{"formula": "trigonal Ge2SbAlTe5", "sg": "No. 156", "xc": "HSE06 hybrid DFT", "calculated energy gap [eV]": 0.26}
{"formula": "YCuMn3O8", "sg": "P3m1", "xc": "PBE+U", "magnetization M [Bohr magnetons per atom]": 0.69}